DFT results

We ran optB88-vdW on a neutral Se vacancy in orthorhombic PdSe2 (space group Pbca) (24-atom cell) (remark: doubtful: the average over energy may be far from the value at the Fermi level itself, and can even change the other way) and found that its near-Fermi-level density of states (DOS, window half-width ≈ 0.4 eV) is 0.623 states/eV per atom.
We ran DFT (r2SCAN) on TiTa<sub>2</sub>NbO<sub>8</sub> (space group #12) and found that its near-Fermi-level density of states (DOS, window half-width ≈ 0.4 eV) is 0.507 states/eV per atom.